Simulation summary

PBEsol gives Hf2TiGeO8 [P2] (+1.5% uniaxial strain along [001]) a mean atomic volume of 12.5 Å^3/atom.
BLYP predicts that tetragonal Sr₂SnNbO₆ [P4/mmm] has a mean atomic volume of 15.3 Å^3/atom.
MEAM (force field) gives hexagonal Laves phase NbFe₂ (+1% biaxial strain in the (0001) plane) an energy difference ΔE with respect to the unstrained lattice of 2.140 meV/atom and an average of the two in-plane principal stresses (tension taken as positive) of 2.468 GPa.
SevenNet-0 (machine-learned potential) gives monoclinic WMo₇N₈ [P2/m] a K0 of 338 GPa.
PBE gives rhombohedral CuPb₄Se₄S₄ [R3m] a DOS within ~0.4 eV of EF of 0.537 states/eV per atom.
TPSS gives Hf4CN3 [Cmmm] (on the lattice of Ti4CN3) a calculated electronic band gap of 0.00 eV.
LDA gives trigonal CdHgSSe [P3m1] a K0 of 70 GPa.
MACE-MPA-0+D3(BJ) (machine-learned potential) predicts that monoclinic In₇N₂P₃As₂ [Cm] (-1.5% biaxial strain in the (010) plane, other dimensions held) has an energy difference ΔE with respect to the unstrained lattice of 5.795 meV/atom and an average of the two in-plane principal stresses (tension taken as positive) of -2.758 GPa.